Simulation summary

interstitial H near the interface of SiO2 on Ge(001) (4.2 Å into the Ge from interface 2, bonded to 2 Ge at charge +1, bonded to 1 Ge at charge -1) was studied in DFT-r2SCAN (remark: one site in one model; shallow levels aren't counted; its depth differs with its charge), where its stable charge state q for E_F = E_V (Ge) equals 1 e and its q at E_F = E_CBM of Ge equals -1 e.